formula; case; functional; net spin on all the Be atoms [electrons]; net spin on all the C atoms [electrons]
diamond (carbon); Be-vacancy complex (VC–BeC), Q = -1, S = 1/2, point group ~Cs; DD-PBE0 on HSE06 geometries; -0.01; 1.01